N₅Ti₈ (P4̄m2) by r2SCAN → density 5.02 g cm⁻³, E_hull (compound itself excluded from the hull) 44 meV/atom, cohesive energy per atom 6.31 eV atom⁻¹, total DOS at the Fermi energy 0.49 per eV per atom
SV (P6₃/mmc) by r2SCAN → density 4.40 g cm⁻³, E_hull (compound itself excluded from the hull) -95 meV/atom, cohesive energy per atom 5.13 eV atom⁻¹ [lab value: density 4.89 g/cm³ (hexagonal, theoretical density)]
BaInSb (Pnma) by r2SCAN+rVV10 → density 5.73 g cm⁻³, E_hull (compound itself excluded from the hull) 0 meV/atom, cohesive energy per atom 3.47 eV atom⁻¹, total DOS at the Fermi energy 0.08 per eV per atom
Bi₅O₁₂Ru₂ (C2/m) by r2SCAN → density 8.73 g cm⁻³, cohesive energy per atom 4.29 eV atom⁻¹
BiMoO₄ (P1̄) by r2SCAN → density 7.21 g cm⁻³, E_hull (compound itself excluded from the hull) 88 meV/atom, cohesive energy per atom 4.96 eV atom⁻¹
CrCsF₆Mn (Imma) by r2SCAN+U → density 4.01 g cm⁻³, E_hull (compound itself excluded from the hull) -25 meV/atom [lab value: CrCsF6Mn (cubic, Fd-3m): density 4.086 g/cm³ (X-ray density)]
CuMn₂O₆ (P3̄1m) by r2SCAN+U+rVV10 → density 5.32 g cm⁻³, E_hull (compound itself excluded from the hull) 150 meV/atom, total DOS at the Fermi energy 0.40 per eV per atom
BaO₁₅V₁₀ (Cmce) by r2SCAN+U → density 5.24 g cm⁻³, E_hull (compound itself excluded from the hull) -24 meV/atom